FeTe (P63/mmc) | r2SCAN+rVV10 | net magnetization 0.0 μB per atom